Q: What does DFT-r2SCAN give for Pt1 Rh1 Sb1 (F-43m)?
A: The density of states at the Fermi level with spin-orbit coupling is 0.78 per eV per atom.

Q: What does DFT-r2SCAN give for Au1 Cu12 Ga3 (P4/mmm)?
A: The density of states at the Fermi level with spin-orbit coupling is 0.28 per eV per atom.

Task: estimate the DFT-r2SCAN result for Sb8 Ti5 (I4122).
Answer: density of states at the Fermi level with spin-orbit coupling 0.45 per eV per atom

Task: estimate the DFT-r2SCAN result for Cu1 Ni1 Pt1 (I4mm).
Answer: density of states at the Fermi level with spin-orbit coupling 0.98 per eV per atom and cohesive energy with SOC 4.58 eV per atom

Task: estimate the DFT-r2SCAN result for Er1 Ir2 Si2 (I4/mmm).
Answer: density of states at the Fermi level with spin-orbit coupling 0.36 per eV per atom

Task: estimate the DFT-r2SCAN result for Sr2Cu4GeSb3 (P-4m2).
Answer: density of states at the Fermi level with spin-orbit coupling 0.28 per eV per atom

Q: What does DFT-r2SCAN give for Ag1 La2 Sn2 (C2/m)?
A: The density of states at the Fermi level with spin-orbit coupling is 0.37 per eV per atom.

Task: estimate the DFT-r2SCAN result for Co2 Sc2 Ta1 (Immm).
Answer: density of states at the Fermi level with spin-orbit coupling 0.61 per eV per atom and cohesive energy with SOC 5.08 eV per atom